LAK ΔSCF on r2SCAN geometries gives the O atom (of those within 4 Å) whose 1s level changes most at an O vacancy holding one H (charge +1) in amorphous InGaZnO₄ generated with a cooling rate of 3 K/ps (remark: not checked against measurements; a learned potential made the glass; without the cell's charged background, about 0.2 eV higher per unit of positive charge; some sites include a lasting rearrangement of the glass) an avg. ΔBE(O 1s) (21 sites, vs. mean O BE of the defect-free film) of -0.06 eV, an O 1s chemical shift with respect to the average O 1s binding energy in the defect-free film, lowest of 21 sites of -1.21 eV, a shift in O 1s core-electron binding energy (ΔCEBE) from the O average of the film without defects, maximum of 21 sites of 0.92 eV, an O 1s core-level shift (CLS) from the mean O 1s binding energy of the defect-free film, averaged over the 3 sites with 2 In and 1 Ga nearest neighbours of -0.22 eV and an O 1s core-level shift (CLS) from the mean O 1s binding energy of the defect-free film, averaged over the 3 sites with 1 In and 2 Ga nearest neighbours of 0.52 eV.
r2SCAN ΔSCF predicts that substitutional As on the O site in monoclinic HfO₂ [P2₁/c] (charge +1, on the O site with 3 Hf at 2.04 to 2.14 Å, atom: O with 1 As at 1.98 Å and 3 Hf at 2.09 to 2.21 Å, 2.0 Å from the defect) (remark: such values missed their lab check) has a ΔEB(O 1s) relative to the same site in the perfect lattice of 0.93 eV, an O 1s XPS chemical shift vs. the mean of all oxygen sites in the defect-free crystal of 0.69 eV, an initial-state term of ΔEB(O 1s) (defective minus perfect crystal, same site) of 1.32 eV and a screening contribution to the O 1s binding-energy shift with respect to the corresponding site in the pristine crystal of -0.39 eV.
r2SCAN ΔSCF on r2SCAN+rVV10 geometries predicts that an O atom (bonded to C; O-C 1.14 Å; one of 2 alike) of intact adsorbed dicobalt hexacarbonyl tert-butylacetylene on clean Rh(111) (areal coverage of 1.01 per square nanometer) (remark: not checked against measurements; at best metastable, as a reacted form is lower) has a core-level O 1s binding-energy shift (relative to O bonded to C in gaseous CCTBA, after adding the adsorbate-free surface's work function) of -1.73 eV, an initial-state part of the O 1s shift (relative to O bonded to C in gaseous CCTBA, after adding the adsorbate-free surface's work function) of 0.33 eV and a final-state (screening) part of the O 1s shift (relative to O bonded to C in gaseous CCTBA, after adding the adsorbate-free surface's work function) of -2.06 eV.
PBEsol ΔSCF on r2SCAN+rVV10 geometries gives an O atom (in C5HF6O2; bonded to C, and to Ti of the surface; one of 2 alike) of reacted hexafluoroacetylacetone (enol) (split into C5HF6O2 (on Ti) and H (on O)) on clean anatase TiO₂(101) surface (areal coverage of 0.86 per square nanometer) (remark: not checked against measurements; other products may be lower) a core-level O 1s binding-energy shift (relative to O bonded to C in gaseous Hhfac) of -1.58 eV.
LAK ΔSCF on r2SCAN geometries predicts that an O atom (neighbours Zn at 1.83 Å (which has 3 O), Zn at 1.92 Å (4 O), In at 2.12 Å (6 O), Zn at 2.50 Å (5 O); 3.26 Å from the defect) at an O vacancy holding one H (charge +1; as H on metal; the missing O was bonded to 1 In and 2 Zn; nearest metals Zn at 1.8 Å, In at 2.0 Å, Zn at 3.0 Å, Zn at 3.1 Å and Ga at 3.1 Å) in amorphous In-Ga-Zn oxide (In:Ga:Zn = 1:1:4) (remark: not checked against measurements; a learned potential made the glass; without the cell's charged background, about 0.2 eV higher per unit of positive charge) has an O 1s core-level binding energy shift relative to the O average in the defect-free film of 0.12 eV.
PBEsol ΔSCF on HSE06 geometries predicts that an O atom (bonded to 3 Hf at 1.97 to 2.17 Å; 2.1 Å from the defect's centre; 2.2 Å into the amorphous HfO2 from the interface) at an O vacancy (charge 0; 4.1 Å into the amorphous HfO2 from the interface) in a stack of amorphous HfO2 on amorphous Al2O3 (remark: atoms' shifts narrowly missed their lab check; one small model of the interface) has an O 1s binding energy shift relative to the average inside the defect-free amorphous HfO₂ of 0.42 eV, an O 1s initial-state shift with respect to the average binding energy in the interior of the amorphous HfO₂ without the defect of 0.47 eV and a screening contribution to the O 1s binding-energy shift with respect to the average inside the a-HfO₂ without the defect of -0.05 eV.
LAK ΔSCF on r2SCAN geometries predicts that an O atom (neighbours Ga at 1.87 Å (which has 3 O), In at 2.14 Å (6 O), In at 2.32 Å (5 O); 3.74 Å from the defect) at an O vacancy holding one H (charge -1; as H on metal; the missing O was bonded to 1 Ga and 2 Zn; nearest metals Zn at 2.0 Å, Zn at 2.0 Å, Ga at 2.1 Å, In at 2.6 Å and Ga at 3.3 Å) in amorphous In-Ga-Zn oxide (In:Ga:Zn = 5:1:3) (remark: not checked against measurements; a learned potential made the glass; metals trap two of the electrons, and in HSE06 such forms are almost never as stable as charge +1; without the cell's charged background, about 0.2 eV higher per unit of positive charge) has an O 1s core-level binding energy shift relative to the O average in the defect-free film of -0.45 eV.
LAK ΔSCF on r2SCAN geometries predicts that an O atom (neighbours Ga at 1.78 Å (which has 4 O), Ga at 1.78 Å (4 O); 3.63 Å from the defect) at an O vacancy (charge 0; the missing O was bonded to 3 Ga; nearest metals Ga at 1.3 Å, Ga at 1.7 Å, Ga at 2.4 Å, Ga at 3.3 Å and Ga at 3.7 Å) in amorphous Ga₂O₃ (a-Ga₂O₃) (remark: not checked against measurements; a learned potential made the glass) has an O 1s core-level binding energy shift relative to the O average in the defect-free film of -0.89 eV.